| Crystal | Case | Functional | Remark | Result |
|---|---|---|---|---|
| gas-phase ligand exchange Nb((CH3)3CN)(N(CH3)2)3 + AlH3 → NbH((CH3)3CN)(N(CH3)2)2 + AlH2(N(CH3)2) | - | transition-state theory with Eckart tunneling on PW6B95-D3(BJ)//ωB97X-D3(BJ) | not checked against measurements; in ωB97M-V at 300 °C it's limited by collisions, so only an upper bound; overstated, as the saddle lies below the reactants; the pair may be trapped as a complex | log₁₀[k∞(100 °C)/(cm³ molec⁻¹ s⁻¹)] -9.4; log₁₀[k∞(200 °C)/(cm³ molec⁻¹ s⁻¹)] -9.3; log₁₀[k∞(300 °C)/(cm³ molec⁻¹ s⁻¹)] -9.3; log₁₀[k∞(400 °C)/(cm³ molec⁻¹ s⁻¹)] -9.2 |
| gas-phase oxidative addition Rh(hfac)(CO)2 + H2 → RhH2(hfac)(CO)2 | hfac: hexafluoroacetylacetonate | transition-state theory with Eckart tunneling on ωB97M-V//ωB97X-D3(BJ) | this method missed its lab check on rates; may be far slower at low pressure | log₁₀[k∞(100 °C)/(cm³ molec⁻¹ s⁻¹)] -23.4; log₁₀[k∞(200 °C)/(cm³ molec⁻¹ s⁻¹)] -20.8; log₁₀[k∞(300 °C)/(cm³ molec⁻¹ s⁻¹)] -19.2; log₁₀[k∞(400 °C)/(cm³ molec⁻¹ s⁻¹)] -18.0 |
| the gas-phase silylation Rh(CH2CHCH2)3 + SiHCl3 → Rh(CH2CHCH2)2(SiCl3) + CH3CHCH2 | - | transition-state theory with Eckart tunneling on PW6B95-D3(BJ)//ωB97X-D3(BJ) | not checked against measurements | log₁₀[k∞(100 °C)/(cm³ molec⁻¹ s⁻¹)] -19.4; log₁₀[k∞(200 °C)/(cm³ molec⁻¹ s⁻¹)] -18.6; log₁₀[k∞(300 °C)/(cm³ molec⁻¹ s⁻¹)] -18.0; log₁₀[k∞(400 °C)/(cm³ molec⁻¹ s⁻¹)] -17.6 |
| gas-phase abstraction reaction of SiHCl₃ with NH₂ to give SiCl₃ and NH₃ | - | transition-state theory with Eckart tunneling on PBE0-D3(BJ)//ωB97X-D3(BJ) | - | log₁₀[k∞(100 °C)/(cm³ molec⁻¹ s⁻¹)] -12.8; log₁₀[k∞(200 °C)/(cm³ molec⁻¹ s⁻¹)] -12.7; log₁₀[k∞(300 °C)/(cm³ molec⁻¹ s⁻¹)] -12.7; log₁₀[k∞(400 °C)/(cm³ molec⁻¹ s⁻¹)] -12.6 |
| gas-phase reaction Hf(CH3O)(MeCp)2(CH3) + cyclo[OSiH2OSiH2] → Hf(OSiH2OSiH2OCH3)(MeCp)2(CH3) | second reactant: a molecular model of a siloxane ring of two Si; surface modeled: silica | transition-state theory with Eckart tunneling on PW6B95-D3(BJ)//ωB97X-D3(BJ) | not checked against measurements; in ωB97M-V at 300 °C it's limited by collisions, so only an upper bound; overstated, as the saddle lies below the reactants | log₁₀[k∞(100 °C)/(cm³ molec⁻¹ s⁻¹)] -9.6; log₁₀[k∞(200 °C)/(cm³ molec⁻¹ s⁻¹)] -9.5; log₁₀[k∞(300 °C)/(cm³ molec⁻¹ s⁻¹)] -9.5; log₁₀[k∞(400 °C)/(cm³ molec⁻¹ s⁻¹)] -9.6 |
| gas-phase reaction CoCp(CO) + Si(OH)(NH2)3 → CoH(OSi(NH2)3)Cp(CO) | second reactant: a molecular model of a silanol on nitride; surface modeled: silicon nitride | transition-state theory with Eckart tunneling on r²SCAN-D4//ωB97X-D3(BJ) | not checked against measurements; needs a change of spin, so may be far slower | base-10 logarithm of the bimolecular rate constant in cm³ molecule⁻¹ s⁻¹ for the singlet path at 100 °C in the high-pressure limit -22.4; base-10 logarithm of the bimolecular rate constant in cm³ molecule⁻¹ s⁻¹ for the singlet path at 200 °C in the high-pressure limit -21.3; base-10 logarithm of the bimolecular rate constant in cm³ molecule⁻¹ s⁻¹ for the singlet path at 300 °C in the high-pressure limit -20.5; base-10 logarithm of the bimolecular rate constant in cm³ molecule⁻¹ s⁻¹ for the singlet path at 400 °C in the high-pressure limit -19.9 |
| the gas-phase protolysis SiH2I2 + HI → SiHI3 + H2 | - | transition-state theory with Eckart tunneling on ωB97M-V//ωB97X-D3(BJ) | this method missed its lab check on rates | log₁₀[k∞(100 °C)/(cm³ molec⁻¹ s⁻¹)] -36.1; log₁₀[k∞(200 °C)/(cm³ molec⁻¹ s⁻¹)] -31.2; log₁₀[k∞(300 °C)/(cm³ molec⁻¹ s⁻¹)] -28.0; log₁₀[k∞(400 °C)/(cm³ molec⁻¹ s⁻¹)] -25.7 |
| the gas-phase addition WO2Cl2 + CH3OH → WO(CH3O)(OH)Cl2 | - | transition-state theory with Eckart tunneling on PW6B95-D3(BJ)//ωB97X-D3(BJ) | not checked against measurements; may be far slower at low pressure | log₁₀[k∞(100 °C)/(cm³ molec⁻¹ s⁻¹)] -19.4; log₁₀[k∞(200 °C)/(cm³ molec⁻¹ s⁻¹)] -18.5; log₁₀[k∞(300 °C)/(cm³ molec⁻¹ s⁻¹)] -17.8; log₁₀[k∞(400 °C)/(cm³ molec⁻¹ s⁻¹)] -17.3 |
| gas-phase ligand exchange Ru(Me-amd)2(CO)2 + AlH3 → RuH(Me-amd)(CO)2 + AlH2(Me-amd) | Me-amd: N,N'-dimethylacetamidinate | transition-state theory with Eckart tunneling on r²SCAN-D4//ωB97X-D3(BJ) | not checked against measurements; in ωB97M-V at 300 °C it's limited by collisions, so only an upper bound; one step's saddle wasn't found in DFT; overstated, as the saddle lies below the reactants | log₁₀[k∞(100 °C)/(cm³ molec⁻¹ s⁻¹)] -9.4; log₁₀[k∞(200 °C)/(cm³ molec⁻¹ s⁻¹)] -9.3; log₁₀[k∞(300 °C)/(cm³ molec⁻¹ s⁻¹)] -9.3; log₁₀[k∞(400 °C)/(cm³ molec⁻¹ s⁻¹)] -9.3 |
| gas-phase protolysis Ru(EtCp)(dmpd) + N2H4 → Ru(NH2NH)(EtCp) + Hdmpd | Hdmpd: 2,4-dimethyl-1,3-pentadiene, dmpd: 2,4-dimethylpentadienyl | transition-state theory with Eckart tunneling on ωB97M-V//ωB97X-D3(BJ) | this method missed its lab check on rates | log₁₀[k∞(100 °C)/(cm³ molec⁻¹ s⁻¹)] -28.2; log₁₀[k∞(200 °C)/(cm³ molec⁻¹ s⁻¹)] -25.3; log₁₀[k∞(300 °C)/(cm³ molec⁻¹ s⁻¹)] -23.5; log₁₀[k∞(400 °C)/(cm³ molec⁻¹ s⁻¹)] -22.2 |
| exchange reaction BBr₃(g) + AlH₃(g) → BHBr₂(g) + AlH₂Br(g) | - | transition-state theory with Eckart tunneling on CCSD(T)//ωB97X-D3(BJ) | not checked against measurements; in ωB97M-V at 300 °C it's limited by collisions, so only an upper bound; overstated, as the saddle lies below the reactants; its basis overbinds saddles with such heavy atoms, so the barrier is probably too low | log₁₀[k∞(100 °C)/(cm³ molec⁻¹ s⁻¹)] -9.4; log₁₀[k∞(200 °C)/(cm³ molec⁻¹ s⁻¹)] -9.3; log₁₀[k∞(300 °C)/(cm³ molec⁻¹ s⁻¹)] -9.3; log₁₀[k∞(400 °C)/(cm³ molec⁻¹ s⁻¹)] -9.2 |
| homogeneous gas reaction in which RhCl(CO)₂ oxidatively adds HI to afford RhHClI(CO)₂ | - | transition-state theory with Eckart tunneling on CCSD(T)//ωB97X-D3(BJ) | the same calculation in ωB97M-V missed its lab check on rates; in ωB97M-V at 300 °C it's limited by collisions, so only an upper bound; overstated, as the saddle lies below the reactants; may be far slower at low pressure; its basis overbinds saddles with such heavy atoms, so the barrier is probably too low | log₁₀[k∞(100 °C)/(cm³ molec⁻¹ s⁻¹)] -9.6; log₁₀[k∞(200 °C)/(cm³ molec⁻¹ s⁻¹)] -9.5; log₁₀[k∞(300 °C)/(cm³ molec⁻¹ s⁻¹)] -9.5; log₁₀[k∞(400 °C)/(cm³ molec⁻¹ s⁻¹)] -9.6 |
| gas-phase protolysis Ir(MeCp)(cod) + HI → Ir(cod)I + MeCpH | MeCpH: 1-methylcyclopentadiene, cod: 1,5-cyclooctadiene | transition-state theory with Eckart tunneling on PBE0-D3(BJ)//ωB97X-D3(BJ) | the same calculation in ωB97M-V missed its lab check on rates | log₁₀[k∞(100 °C)/(cm³ molec⁻¹ s⁻¹)] -21.5; log₁₀[k∞(200 °C)/(cm³ molec⁻¹ s⁻¹)] -20.0; log₁₀[k∞(300 °C)/(cm³ molec⁻¹ s⁻¹)] -19.0; log₁₀[k∞(400 °C)/(cm³ molec⁻¹ s⁻¹)] -18.2 |
| homogeneous gas reaction in which IrCl₃ oxidatively adds NH₃ to afford IrH(NH₂)Cl₃ | - | transition-state theory with Eckart tunneling on CCSD(T)//ωB97X-D3(BJ) | the same calculation in ωB97M-V missed its lab check on rates; a large T1 diagnostic; needs a change of spin, so may be far slower; may be far slower at low pressure; the pair may be trapped as a complex; strong spin-orbit coupling is left out; its basis overbinds saddles with such heavy atoms, so the barrier is probably too low | decadic logarithm of the infinite-pressure rate coefficient in cm³ s⁻¹ molecule⁻¹ for the triplet route at 100 °C -13.1; decadic logarithm of the infinite-pressure rate coefficient in cm³ s⁻¹ molecule⁻¹ for the triplet route at 200 °C -13.2; decadic logarithm of the infinite-pressure rate coefficient in cm³ s⁻¹ molecule⁻¹ for the triplet route at 300 °C -13.2; decadic logarithm of the infinite-pressure rate coefficient in cm³ s⁻¹ molecule⁻¹ for the triplet route at 400 °C -13.2 |
| gas-phase conversion of Ti(CH₃)Cl₃ to Ti(SiH₃)Cl₃ via silylation by SiH₄ with release of CH₄ | - | transition-state theory with Eckart tunneling on ωB97M-V//ωB97X-D3(BJ) | not checked against measurements | log₁₀[k∞(100 °C)/(cm³ molec⁻¹ s⁻¹)] -30.7; log₁₀[k∞(200 °C)/(cm³ molec⁻¹ s⁻¹)] -27.0; log₁₀[k∞(300 °C)/(cm³ molec⁻¹ s⁻¹)] -24.5; log₁₀[k∞(400 °C)/(cm³ molec⁻¹ s⁻¹)] -22.8 |
| gas-phase reaction Hf(N(CH3)2)4 + Si(NH2)4 → Hf(NHSi(NH2)3)(N(CH3)2)3 + HN(CH3)2 | second reactant: a molecular model of an amino group; surface modeled: silicon nitride | transition-state theory with Eckart tunneling on PBE0-D3(BJ)//ωB97X-D3(BJ) | not checked against measurements; another of the model's groups binds in the highest saddle, which may lie too low; overstated, as the saddle lies below the reactants | log₁₀[k∞(100 °C)/(cm³ molec⁻¹ s⁻¹)] -13.1; log₁₀[k∞(200 °C)/(cm³ molec⁻¹ s⁻¹)] -13.8; log₁₀[k∞(300 °C)/(cm³ molec⁻¹ s⁻¹)] -14.2; log₁₀[k∞(400 °C)/(cm³ molec⁻¹ s⁻¹)] -14.5 |
| exchange reaction MoI₄(g) + Si₂H₆(g) → MoHI₃(g) + SiH₃SiH₂I(g) | - | transition-state theory with Eckart tunneling on ωB97M-V//ωB97X-D3(BJ) (ωB97X-V for some structures) | not checked against measurements | log₁₀[k∞(100 °C)/(cm³ molec⁻¹ s⁻¹)] -24.7; log₁₀[k∞(200 °C)/(cm³ molec⁻¹ s⁻¹)] -22.4; log₁₀[k∞(300 °C)/(cm³ molec⁻¹ s⁻¹)] -21.0; log₁₀[k∞(400 °C)/(cm³ molec⁻¹ s⁻¹)] -19.9 |
| the gas-phase ligand exchange GeCl4 + Al(N(CH3)2)3 → GeCl3N(CH3)2 + Al(N(CH3)2)2Cl | - | transition-state theory with Eckart tunneling on PW6B95-D3(BJ)//ωB97X-D3(BJ) | not checked against measurements; overstated, as the saddle lies below the reactants | log₁₀[k∞(100 °C)/(cm³ molec⁻¹ s⁻¹)] -14.5; log₁₀[k∞(200 °C)/(cm³ molec⁻¹ s⁻¹)] -14.6; log₁₀[k∞(300 °C)/(cm³ molec⁻¹ s⁻¹)] -14.7; log₁₀[k∞(400 °C)/(cm³ molec⁻¹ s⁻¹)] -14.7 |
| gas-phase reaction HfI4 + Si(OSiH3)3 → HfI3 + SiI(OSiH3)3 | second reactant: a molecular model of an E′ centre, which is a threefold Si with an unpaired electron; surface modeled: silica | transition-state theory with Eckart tunneling on PBE0-D3(BJ)//ωB97X-D3(BJ) | not checked against measurements; another of the model's groups binds in the highest saddle, which may lie too low; overstated, as the saddle lies below the reactants; strong spin-orbit coupling is left out | log₁₀[k∞(100 °C)/(cm³ molec⁻¹ s⁻¹)] -14.5; log₁₀[k∞(200 °C)/(cm³ molec⁻¹ s⁻¹)] -14.9; log₁₀[k∞(300 °C)/(cm³ molec⁻¹ s⁻¹)] -15.1; log₁₀[k∞(400 °C)/(cm³ molec⁻¹ s⁻¹)] -15.2 |
| gas-phase reaction Si(CH3)3(N(CH3)2) + Si(OCH3)(OSiH3)3 → Si(CH3)3(OSi(OSiH3)3) + N(CH3)3 | second reactant: a molecular model of a methoxy group; surface modeled: silica | transition-state theory with Eckart tunneling on r²SCAN-D4//ωB97X-D3(BJ) | not checked against measurements | log₁₀[k∞(100 °C)/(cm³ molec⁻¹ s⁻¹)] -51.9; log₁₀[k∞(200 °C)/(cm³ molec⁻¹ s⁻¹)] -44.8; log₁₀[k∞(300 °C)/(cm³ molec⁻¹ s⁻¹)] -40.0; log₁₀[k∞(400 °C)/(cm³ molec⁻¹ s⁻¹)] -36.7 |
| the gas-phase ligand exchange MoOF4 + Al(CH3)3 → MoO(CH3)F3 + Al(CH3)2F | - | transition-state theory with Eckart tunneling on PW6B95-D3(BJ)//ωB97X-D3(BJ) | not checked against measurements; overstated, as the saddle lies below the reactants | log₁₀[k∞(100 °C)/(cm³ molec⁻¹ s⁻¹)] -9.5; log₁₀[k∞(200 °C)/(cm³ molec⁻¹ s⁻¹)] -9.5; log₁₀[k∞(300 °C)/(cm³ molec⁻¹ s⁻¹)] -9.7; log₁₀[k∞(400 °C)/(cm³ molec⁻¹ s⁻¹)] -10.2 |
| homogeneous gas-phase protolytic reaction between WOF₄ and HCl producing WOClF₃ and HF | - | transition-state theory with Eckart tunneling on ωB97M-V//ωB97X-D3(BJ) | this method missed its lab check on rates | log₁₀[k∞(100 °C)/(cm³ molec⁻¹ s⁻¹)] -20.3; log₁₀[k∞(200 °C)/(cm³ molec⁻¹ s⁻¹)] -18.8; log₁₀[k∞(300 °C)/(cm³ molec⁻¹ s⁻¹)] -17.8; log₁₀[k∞(400 °C)/(cm³ molec⁻¹ s⁻¹)] -17.0 |
| gas-phase protolysis Rh(acac)(cod) + HCl → Rh(cod)Cl + Hacac | Hacac: acetylacetone (enol), acac: acetylacetonate, cod: 1,5-cyclooctadiene | transition-state theory with Eckart tunneling on PBE0-D3(BJ)//ωB97X-D3(BJ) | the same calculation in ωB97M-V missed its lab check on rates | log₁₀[k∞(100 °C)/(cm³ molec⁻¹ s⁻¹)] -15.9; log₁₀[k∞(200 °C)/(cm³ molec⁻¹ s⁻¹)] -15.4; log₁₀[k∞(300 °C)/(cm³ molec⁻¹ s⁻¹)] -15.0; log₁₀[k∞(400 °C)/(cm³ molec⁻¹ s⁻¹)] -14.7 |
| the gas-phase protolysis Co(CH2CHCH2)(CO)3 + HCl → CoCl(CO)3 + CH3CHCH2 | - | transition-state theory with Eckart tunneling on ωB97M-V//ωB97X-D3(BJ) | this method missed its lab check on rates; needs a change of spin, so may be far slower | decadic logarithm of the infinite-pressure rate coefficient in cm³ s⁻¹ molecule⁻¹ for the triplet route at 100 °C -21.0; decadic logarithm of the infinite-pressure rate coefficient in cm³ s⁻¹ molecule⁻¹ for the triplet route at 200 °C -18.9; decadic logarithm of the infinite-pressure rate coefficient in cm³ s⁻¹ molecule⁻¹ for the triplet route at 300 °C -17.5; decadic logarithm of the infinite-pressure rate coefficient in cm³ s⁻¹ molecule⁻¹ for the triplet route at 400 °C -16.5 |